{"compound": "monoclinic Co₄SrO₈", "space_group": "C2/m, #12", "method": "r2SCAN+U", "magnetic moment per atom [μB per atom]": 0.00}
{"compound": "orthorhombic Fe₂Sr₃O₅", "space_group": "Immm, #71", "method": "r2SCAN+U", "magnetic moment per atom [μB per atom]": 0.00}
{"compound": "tetragonal Ni₄Y₂GeP₃", "space_group": "P4mm, #99", "method": "r²SCAN", "magnetic moment per atom [μB per atom]": 0.00}
{"compound": "tetragonal CoCs₃F₅", "space_group": "I4/mcm, #140", "method": "HSE06", "magnetic moment per atom [μB per atom]": 0.33}
{"compound": "MnZnGe", "space_group": "Cmcm", "method": "r²SCAN", "magnetic moment per atom [μB per atom]": 0.00}
{"compound": "tetragonal In₃AuZr₄", "space_group": "P4/mmm, #123", "method": "r²SCAN", "magnetic moment per atom [μB per atom]": 0.00}
{"compound": "triclinic As₁₆S₁₇", "space_group": "P1, #1", "method": "HSE06+D3", "magnetic moment per atom [μB per atom]": 0.00}
{"compound": "G-phase Al₁₆Co₇Ti₆", "method": "r²SCAN", "magnetic moment per atom [μB per atom]": 0.13}
{"compound": "hexagonal OsMn", "space_group": "P-6m2, #187", "method": "r²SCAN", "magnetic moment per atom [μB per atom]": 0.00}
{"compound": "C4H2O2SCl2", "space_group": "C2/c", "method": "r2SCAN+D4", "magnetic moment per atom [μB per atom]": 0.00}
{"compound": "monoclinic Na₂Ti₂O₅ (sodium dititanate)", "space_group": "C2/m, #12", "method": "r²SCAN", "magnetic moment per atom [μB per atom]": 0.00}
{"compound": "orthorhombic Rh₅Sr₂B₄", "space_group": "Fmmm, #69", "method": "r²SCAN", "magnetic moment per atom [μB per atom]": 0.00}